According to PBEsol, rutile MgF₂ [#136] (keeping the FeF₂ lattice) has a bulk modulus of 70 GPa. In the lab, unstrained MgF2 (P42/mnm) shows a bulk modulus of 99.1 GPa.
At the r2SCAN level, GeSi₅ [#156] (at 3 GPa) shows a calculated band gap of 0.69 eV.